DFT results

## beta-SiC, Gd-on-C substitution, defect charge +3, Gd in a relaxed off-site position, scattering by free carriers excluded
HSE06 (partly with r²SCAN force constants) + T-matrix and Boltzmann transport results
remark: the same calculation in r2SCAN missed its lab check on dopants that give free carriers; the defect's scattering is probably a little low; may not be converged in the phonon mesh; from a small supercell, whose images affect the defect strongly
300 K lattice thermal conductivity at a defect density of 1E17 cm-3: 527 W/m·K
κ_lat(300 K) at a defect concentration of 1×10¹⁸ cm⁻³: 473 W/m·K
lattice heat conductivity for 1 × 10¹⁹ defects per cubic centimeter at 300 K: 302 W/m·K
κL at 300 K with 1 × 10²⁰ defects/cm³: 101 W/m·K

## α-Ga2O3 (space group R-3c, #167), Al-on-Ga substitution, charge state 0, defect concentration 1×10²⁰ cm⁻³, orientational average
r²SCAN + T-matrix and Boltzmann transport results
remark: this method missed its lab check
kL (T = 300 K, boundary scattering length 20 nm): 5.79 W/m·K
kL (T = 300 K, boundary scattering length 100 nm): 9.00 W/m·K
kL (T = 300 K, boundary scattering length 1000 nm): 13.3 W/m·K

## wurtzite AlN (space group P63mc, #186), P-on-Al substitution, charge state -2, off-center P, free-carrier scattering neglected, defect concentration 1×10²⁰ cm⁻³, directionally averaged
r²SCAN + T-matrix and Boltzmann transport results
remark: this method missed its lab check on dopants that give free carriers; the defect's scattering is probably a little low
LTC at 300 K with the defect modelled solely by changes in interatomic force constants: 98.1 W/m·K